{"formula": "Ca-Mg-Pt-Ga compound Ca2MgPt2Ga3", "sg": "Cm", "xc": "DFT (r2SCAN)", "EFG Vzz (Mg) [×10²¹ V/m²]": 1.76, "EFG asymmetry (Mg)": 0.44, "modulus of the magnesium nuclear quadrupole coupling e²Qq/h [MHz]": 8.46, "maximum magnesium nuclear quadrupole resonance (NQR) frequency [MHz]": 2.45}
{"formula": "iron tetraphosphide (FeP4)", "sg": "C2/c", "xc": "DFT (r2SCAN)", "EFG Vzz (Fe) [×10²¹ V/m²]": 2.61, "EFG asymmetry (Fe)": 0.01}
{"formula": "Na4In3GaO8 (sodium indium gallium oxide)", "sg": "R-3m", "xc": "DFT (r2SCAN)", "EFG Vzz (In) [×10²¹ V/m²]": 5.64, "EFG asymmetry (In)": 0.26, "modulus of the indium nuclear quadrupole coupling e²Qq/h [MHz]": 105, "maximum indium nuclear quadrupole resonance (NQR) frequency [MHz]": 17.4, "EFG Vzz (Ga) [×10²¹ V/m²]": 1.76, "EFG asymmetry (Ga)": 0.00}
{"formula": "Ba-Sr-Al compound BaSrAl4", "sg": "F-43m", "xc": "DFT (r2SCAN)", "EFG Vzz (Ba) [×10²¹ V/m²]": 0.00, "EFG Vzz (Sr) [×10²¹ V/m²]": 0.00, "EFG Vzz (Al) [×10²¹ V/m²]": 0.92, "EFG asymmetry (Al)": 0.00, "modulus of the aluminum nuclear quadrupole coupling e²Qq/h [MHz]": 3.25, "maximum aluminum nuclear quadrupole resonance (NQR) frequency [MHz]": 0.974}
{"formula": "V-W-Mo compound VW2Mo3", "sg": "Cmmm", "xc": "DFT (r2SCAN)", "EFG Vzz (V) [×10²¹ V/m²]": 0.84, "EFG asymmetry (V)": 0.75, "modulus of the vanadium nuclear quadrupole coupling e²Qq/h [MHz]": 1.06, "maximum vanadium nuclear quadrupole resonance (NQR) frequency [MHz]": 0.214, "EFG Vzz (W) [×10²¹ V/m²]": 2.07, "EFG asymmetry (W)": 0.43}
{"formula": "Cu-Au compound CuAu6", "sg": "P4/mmm", "xc": "DFT (r2SCAN)", "EFG Vzz (Cu) [×10²¹ V/m²]": -0.29, "EFG asymmetry (Cu)": 0.00, "modulus of the copper nuclear quadrupole coupling e²Qq/h [MHz]": 1.53, "maximum copper nuclear quadrupole resonance (NQR) frequency [MHz]": 0.764}
{"formula": "Ge1 I2 Y2", "sg": "R-3m", "xc": "r2SCAN+rVV10", "EFG Vzz (I) [×10²¹ V/m²]": 1.17, "EFG asymmetry (I)": 0.00, "modulus of the iodine nuclear quadrupole coupling e²Qq/h [MHz]": 19.5, "maximum iodine nuclear quadrupole resonance (NQR) frequency [MHz]": 5.85}
{"formula": "Cu2 O5 P1", "sg": "Pnnm", "xc": "DFT (r2SCAN)", "EFG Vzz (P) [×10²¹ V/m²]": 3.90, "EFG asymmetry (P)": 0.80}
{"formula": "LaHfAs2 (lanthanum hafnium arsenide)", "sg": "R-3m", "xc": "DFT (r2SCAN)", "EFG Vzz (La) [×10²¹ V/m²]": -0.41, "EFG asymmetry (La)": 0.00, "modulus of the lanthanum nuclear quadrupole coupling e²Qq/h [MHz]": 2.06, "maximum lanthanum nuclear quadrupole resonance (NQR) frequency [MHz]": 0.442, "EFG Vzz (Hf) [×10²¹ V/m²]": -3.91, "EFG asymmetry (Hf)": 0.00}
{"formula": "YMgCu4", "sg": "F-43m", "xc": "DFT (r2SCAN)", "EFG Vzz (Y) [×10²¹ V/m²]": 0.00, "EFG Vzz (Mg) [×10²¹ V/m²]": 0.00, "EFG Vzz (Cu) [×10²¹ V/m²]": -4.46, "EFG asymmetry (Cu)": 0.00, "modulus of the copper nuclear quadrupole coupling e²Qq/h [MHz]": 23.7, "maximum copper nuclear quadrupole resonance (NQR) frequency [MHz]": 11.9}
{"formula": "hafnium diphosphide (HfP2)", "sg": "I4/mcm", "xc": "DFT (r2SCAN)", "EFG Vzz (Hf) [×10²¹ V/m²]": -6.05, "EFG asymmetry (Hf)": 0.00, "modulus of the hafnium nuclear quadrupole coupling e²Qq/h [MHz]": 493, "maximum hafnium nuclear quadrupole resonance (NQR) frequency [MHz]": 106, "EFG Vzz (P) [×10²¹ V/m²]": 6.25, "EFG asymmetry (P)": 0.49}
{"formula": "Cs2CdTiS4 (cesium cadmium titanium sulfide)", "sg": "Fddd", "xc": "r2SCAN+rVV10", "EFG Vzz (Ti) [×10²¹ V/m²]": -0.86, "EFG asymmetry (Ti)": 0.95, "modulus of the titanium nuclear quadrupole coupling e²Qq/h [MHz]": 5.12, "maximum titanium nuclear quadrupole resonance (NQR) frequency [MHz]": 0.991, "EFG Vzz (S) [×10²¹ V/m²]": 5.88, "EFG asymmetry (S)": 0.25}
{"formula": "tetragonal strontium magnesium molybdenum oxide", "xc": "DFT (r2SCAN)", "EFG Vzz (Sr) [×10²¹ V/m²]": -3.39, "EFG asymmetry (Sr)": 0.00, "modulus of the strontium nuclear quadrupole coupling e²Qq/h [MHz]": 25.0, "maximum strontium nuclear quadrupole resonance (NQR) frequency [MHz]": 4.17, "EFG Vzz (Mg) [×10²¹ V/m²]": 0.091, "EFG asymmetry (Mg)": 0.02}
{"formula": "Ca2 Ge1 Rh5 Si2", "sg": "P4/mbm", "xc": "DFT (r2SCAN)", "EFG Vzz (Ca) [×10²¹ V/m²]": -2.83, "EFG asymmetry (Ca)": 0.57, "modulus of the calcium nuclear quadrupole coupling e²Qq/h [MHz]": 2.79, "maximum calcium nuclear quadrupole resonance (NQR) frequency [MHz]": 0.577, "EFG Vzz (Ge) [×10²¹ V/m²]": 6.37, "EFG asymmetry (Ge)": 0.00}
{"formula": "La-Ir-Pd-Au compound La2IrPdAu", "sg": "P4/nmm", "xc": "DFT (r2SCAN)", "EFG Vzz (Pd) [×10²¹ V/m²]": 7.29, "EFG asymmetry (Pd)": 0.00, "modulus of the palladium nuclear quadrupole coupling e²Qq/h [MHz]": 116, "maximum palladium nuclear quadrupole resonance (NQR) frequency [MHz]": 34.9}
{"formula": "PbPa2Se6", "sg": "P-31m", "xc": "r2SCAN+rVV10", "EFG Vzz (Pb) [×10²¹ V/m²]": -0.81, "EFG asymmetry (Pb)": 0.00, "EFG Vzz (Pa) [×10²¹ V/m²]": 7.22, "EFG asymmetry (Pa)": 0.00, "EFG Vzz (Se) [×10²¹ V/m²]": 6.43, "EFG asymmetry (Se)": 0.48}
{"formula": "Mg-Ag-In compound MgAg8In2", "sg": "C2/m", "xc": "DFT (r2SCAN)", "EFG Vzz (Mg) [×10²¹ V/m²]": 0.15, "EFG asymmetry (Mg)": 0.96, "modulus of the magnesium nuclear quadrupole coupling e²Qq/h [MHz]": 0.746, "maximum magnesium nuclear quadrupole resonance (NQR) frequency [MHz]": 0.199, "EFG Vzz (In) [×10²¹ V/m²]": -2.89, "EFG asymmetry (In)": 0.16}
{"formula": "KTiS2 (potassium titanium sulfide)", "sg": "R-3m", "xc": "DFT (r2SCAN)", "EFG Vzz (K) [×10²¹ V/m²]": -3.42, "EFG asymmetry (K)": 0.00, "modulus of the potassium nuclear quadrupole coupling e²Qq/h [MHz]": 4.98, "maximum potassium nuclear quadrupole resonance (NQR) frequency [MHz]": 2.49, "EFG Vzz (Ti) [×10²¹ V/m²]": -0.59, "EFG asymmetry (Ti)": 0.00}
{"formula": "NASICON NaSn2(PO4)3", "sg": "R-3c", "xc": "DFT (r2SCAN)", "EFG Vzz (P) [×10²¹ V/m²]": 0.72, "EFG asymmetry (P)": 0.13}
{"formula": "Ti3NbC4", "sg": "Cmmm", "xc": "DFT (r2SCAN)", "EFG Vzz (Nb) [×10²¹ V/m²]": 0.77, "EFG asymmetry (Nb)": 0.15, "modulus of the niobium nuclear quadrupole coupling e²Qq/h [MHz]": 5.94, "maximum niobium nuclear quadrupole resonance (NQR) frequency [MHz]": 0.988}
{"formula": "TaGeSi", "sg": "P3212", "xc": "DFT (r2SCAN)", "EFG Vzz (Ta) [×10²¹ V/m²]": 6.00, "EFG asymmetry (Ta)": 0.58, "modulus of the tantalum nuclear quadrupole coupling e²Qq/h [MHz]": 460, "maximum tantalum nuclear quadrupole resonance (NQR) frequency [MHz]": 95.1, "EFG Vzz (Ge) [×10²¹ V/m²]": -7.88, "EFG asymmetry (Ge)": 0.49}
{"formula": "Fe1 O1 S1 Sr1", "sg": "P21/m", "xc": "DFT (r2SCAN)", "EFG Vzz (O) [×10²¹ V/m²]": -3.45, "EFG asymmetry (O)": 0.72, "modulus of the oxygen nuclear quadrupole coupling e²Qq/h [MHz]": 2.14, "maximum oxygen nuclear quadrupole resonance (NQR) frequency [MHz]": 0.592, "EFG Vzz (S) [×10²¹ V/m²]": 4.39, "EFG asymmetry (S)": 0.32}
{"formula": "La-Rh-Sn compound La2Rh2Sn", "sg": "Immm", "xc": "DFT (r2SCAN)", "EFG Vzz (Sn) [×10²¹ V/m²]": 2.66, "EFG asymmetry (Sn)": 0.25}
{"formula": "K2BeSnS4 (potassium beryllium tin sulfide)", "sg": "I-4", "xc": "r2SCAN+rVV10", "EFG Vzz (Be) [×10²¹ V/m²]": 0.29, "EFG asymmetry (Be)": 0.00, "modulus of the beryllium nuclear quadrupole coupling e²Qq/h [MHz]": 0.368, "maximum beryllium nuclear quadrupole resonance (NQR) frequency [MHz]": 0.184, "EFG Vzz (Sn) [×10²¹ V/m²]": 6.51, "EFG asymmetry (Sn)": 0.00}